Computed values

| Formula | Symmetry | System | Theory | Remark | Result | experimental value |
|---|---|---|---|---|---|---|
| Sc$_4$S$_3$ | Pm$\bar{3}$m | - | r²SCAN | - | heat of formation -1.75 eV/atom | - |
| Bi$_3$Se$_4$Br | C2/m | - | phonons at Γ and the response to a field (r²SCAN+rVV10) | - | AMSET input static dielectric constant ε$_0$ 43.4; polar phonon effective energy ħω_eff 16 meV | - |
| AgMg2AlTe4 | I-42m | - | r²SCAN | - | atomic volume 32.3 A^3/atom | - |
| SrHf$_4$S$_8$ | C2/m | - | r²SCAN+rVV10 | - | atomic volume 24.9 A^3/atom | - |
| Sr3(BO3)2 | R-3c | - | r²SCAN | - | bulk elastic modulus 79 GPa | - |
| orthorhombic nickel arsenate | - | - | r²SCAN+U | - | theoretical energy band gap 3.00 eV | - |
| potassium tetrafluoropalladate(II) (K$_2$PdF$_4$) | C2/m | (20$\bar{1}$) surface plane | r²SCAN+rVV10 | - | surface formation energy 0.39 J/m² | - |
| LiRuIn2 | Fm-3m | (100) surface | r²SCAN+rVV10 | - | surface formation energy 1.51 J/m² | - |
| NaCrP2O7 | C2 | - | r²SCAN+U | - | density ρ 3.48 g/cm³; energy relative to competing phases 28 meV per atom | - |
| SrW$_4$O$_{12}$ | Im$\bar{3}$m | - | r²SCAN+rVV10 | without scattering by electrons; metallic, and in good metals electrons carry most of the heat; the lattice part leaves out scattering by electrons, so may be too high | phononic thermal conductivity κ$_{ph}$ parallel to the crystallographic a axis at 300 K from the BTE at the r2SCAN level 19.25 W m-1 K-1; lattice thermal conductivity along the b axis at 300 K (BTE, r2SCAN) 19.25 W m-1 K-1; r2SCAN BTE lattice thermal conductivity along c at 300 K 19.25 W m-1 K-1; directionally averaged lattice thermal conductivity κ$_l$ at 300 K for a monoisotopic composition (Peierls–Boltzmann equation, r2SCAN) 19.34 W m-1 K-1; lattice thermal conductivity along the most conductive direction at 300 K (BTE, r2SCAN) 19.25 W m-1 K-1 | - |
| CaNiGe$_2$O$_6$ | C2/c | - | r²SCAN+U | - | density ρ 4.79 g/cm³; energy relative to competing phases 6 meV per atom | - |
| V5Ru2Os | I4/mmm | - | the Boltzmann equation for a metal (r²SCAN, scaled by Ziman's formula, with PBEsol's spin-orbit correction) | - | r2SCAN Ziman electron-phonon resistivity at 77 K, SOC-corrected where applicable 3.65 μΩ·cm | - |
| Chevrel phase CaMo$_6$S$_8$ | - | - | r²SCAN+rVV10, from the Fermi surface | - | average plasma frequency 1.60 eV | - |
| AgZn$_2$InTe$_4$ | I$\bar{4}$2m | - | G₀W₀@r²SCAN | - | G0W0 Fermi surface complexity factor for electrons 0.9; m$_e$* (G0W0, lightest direction) 0.10 m_e; electron effective mass m* from one-shot GW along the axis of largest mass 0.11 m_e; assured electron complexity factor (G0W0) 0.9; assured electron DOS mass m$_{de}$ from one-shot GW 0.10 m_e | - |
| TbCu3S3 | #148 | - | r²SCAN | - | density ρ 6.04 g/cm³; energy relative to competing phases 0 meV per atom | TbCu3S3 (trigonal, P-3): density 5.86 g/cm³ (X-ray density) |
| Na$_2$Ga$_2$GeS$_6$ | Fdd2 | - | r²SCAN+rVV10 | - | density ρ 2.93 g/cm³; energy relative to competing phases -23 meV per atom; cohesive energy 3.77 eV/atom | density 2.944 g/cm³ (orthorhombic, calculated from X-ray cell) |
| LaI2Br | Cmcm | temperature: 300 | HSE06+D3 | - | highest principal lattice thermal conductivity at 300 K from the Peierls–Boltzmann equation with the HSE06 hybrid functional 2.75 W m-1 K-1; HSE06-BTE average κ$_{lat}$ at 300 K with no isotope scattering 2.09 W m-1 K-1; relative weight of the four-phonon channel in the scattering of phonons that carry heat, from HSE06-based Boltzmann transport at 300 K 7.0 %; κ-weighted median phonon MFP (HSE06, BTE, 300 K) 16.9 nm; 300 K lattice thermal conductivity (LTC) along a from the Peierls–Boltzmann equation using HSE06 2.65 W m-1 K-1; BTE-calculated LTC along the b axis at 300 K using HSE06 0.87 W m-1 K-1 | - |
| Co$_{13}$Ga$_3$ | Amm2 | - | r²SCAN | - | largest site-resolved magnetic moment 1.89 Bohr magnetons; magnetic polarization J 1.38 T; magnitude of the spin polarisation P at the Fermi energy 35 %; energy of the lowest non-ferromagnetic order relative to the ferromagnetic state 71 meV per magnetic atom | - |
| lanthanum arsenate (LaAsO$_4$) | I4$_1$/amd | - | DD-r²SCANH with spin-orbit coupling | - | E$_g$^dir − E$_g$ (DD-r2SCANH) 0.05 eV | - |
| CdSb4O9 | P2/c | - | HSE | - | theoretical minimum direct band gap 3.53 eV | - |
| orthorhombic ZnSiN2 | Pna21 | carriers: holes | HSE06 without spin-orbit coupling, at 300 K | - | valence-band DOS mass m$_d$* (HSE06 without SOC) 3.46 m_e | - |
| Hg$_3$BeTe$_4$ | P$\bar{4}$3m | - | r²SCAN+rVV10 | - | lowest zone-center optical phonon frequency 15 cm^-1; top of the phonon spectrum at Γ with the LO–TO correction applied 400 cm^-1; average polar-mode frequency ⟨ω⟩ 53 cm^-1 | - |
| beta-gallium oxide | C2/m | wavelength: 589 | HSE06 with independent particles | - | linear absorption coefficient at a wavelength of 589 nm from HSE06 hybrid-functional bands 0 per μm; HSE06 high-frequency dielectric constant in the independent-particle approximation 3.35; V$_d$ (HSE06 bands) 44.6 | electronic permittivity 3.57 (β) |
| CaAgAs$_2$ | Pnma | - | anisotropic Eliashberg theory in r²SCAN | - | anisotropic Eliashberg T$_c$ (r2SCAN) 2.0 K | - |
| Mg$_2$Sn$_2$AsP$_3$ | C2 | - | HSE06+D3 | - | atomic volume 24.5 A^3/atom | - |
| Sr$_7$Mo$_4$O$_{19}$ | C2/m | - | G₀W₀@r²SCAN | - | electron energy at the onset of rapid impact ionization from G0W0 8.78 eV; theoretical G₀W₀ QP energy gap taken as input to the ionization rates 3.95 eV; hole energy at the onset of rapid impact ionization from G₀W₀ 4.7 eV; G0W0 quasiparticle lifetime of electrons 15 eV above the conduction band minimum 1.31 fs | - |
| BaGa2SiS6 | P1 | temperature: 90 | HSE | - | lattice thermal conductivity along the c axis at 90 K (BTE, HSE06) 2.38 W m-1 K-1 | - |
| ZnAl$_2$GeN$_4$ | Pmn2$_1$ | - | r²SCANh | - | theoretical minimum direct band gap 4.37 eV; theoretical band gap with SOC 4.37 eV; density ρ 4.77 g/cm³; energy relative to competing phases -2 meV per atom | - |
| Li$_2$Tl$_2$GeTe$_4$ | Fmm2 | - | r²SCAN, of the electrons alone, at long wavelengths | - | refractive index 3.165; birefringence δ 0.188 | - |
| CdMoN$_2$ | P6$_3$mc | - | r²SCANh | - | theoretical energy band gap 0.00 eV | - |
| PtSnS | Pca21 | temperature: 300 | Boltzmann equation in PET-MAD, on a structure that the potential relaxed and DFT didn't | - | κ$_C$/(κ$_P$ + κ$_C$) at 300 K (phonon BTE, ML potential) 0.29 %; relative contribution of four-phonon processes to the scattering of heat-carrying modes at 300 K, from the Boltzmann transport equation with a machine-learned potential 4.9 %; cutoff MFP giving half of the total lattice thermal conductivity at 300 K by the BTE with a machine-learned force field 122.1 nm; κ$_L$ along a at 300 K (MLIP, BTE) 16.60 W m-1 K-1; BTE-calculated LTC along the b axis at 300 K using a machine-learning force field (MLFF) 13.67 W m-1 K-1; c-axis lattice thermal conductivity at 300 K from the Boltzmann transport equation with a machine-learned potential 17.33 W m-1 K-1 | - |
| Y$_2$Hf$_2$O$_5$Se$_2$ | I4/mmm | - | a fit to the RPA's screening (on r²SCAN's bands) | - | screening parameter μ 1.32 Å⁻¹ | - |